When Fe4Si3Ti in P4/mmm (+2% isotropic strain within the (001) plane) is calculated with sX-LDA, the calculated band gap is 0.24 eV.
We ran DFT-HSE06 on ordered Sr0.8Ca0.2S in I4/mmm and found that its calculated band gap is 3.45 eV.